2×1-reconstructed Si(001) with rebonded SB steps, otherwise H-terminated, reaction SiCl2(g) → SiCl2* (addition to dangling bonds; the Si atom bridges the two sites) at the two atoms of the upper terrace's last dimer (bare Si and bare Si), 4.73 nm² cell
functional: r2SCAN+rVV10
Si–Si interatomic distance in the product geometry, shorter of the two new bonds: 2.31 Å
d_Si–Si in the final state (FS), longer of two bonds formed: 2.31 Å